DFT results

La4AgTe3 (P2/c) by r2SCAN => shear modulus 22 GPa, Young's modulus 58 GPa
Al2 N1 Ta3 (P4₁32, No. 213) by PBEsol => shear modulus 129 GPa, Young's modulus 325 GPa
Dy1 Ga2 Pt1 (Cmcm, No. 63) by r2SCAN => shear modulus 60 GPa, Young's modulus 154 GPa
YAP (YAlO₃) by r2SCAN => shear modulus 125 GPa, Young's modulus 314 GPa
Ag1 Ba2 Br2 O2 (I4/mmm, No. 139) by r²SCAN+rVV10 => shear modulus 30 GPa, Young's modulus 76 GPa
Pd3 S1 (Cmcm, No. 63) by r²SCAN+rVV10 => shear modulus 44 GPa, Young's modulus 120 GPa
TiSb₃C₈N₈H₂₀F₂₄ (P1, No. 1) by r²SCAN+rVV10 => shear modulus 9 GPa, Young's modulus 22 GPa
C4 N1 Sc8 (R3̄m, No. 166) by r2SCAN => shear modulus 73 GPa, Young's modulus 179 GPa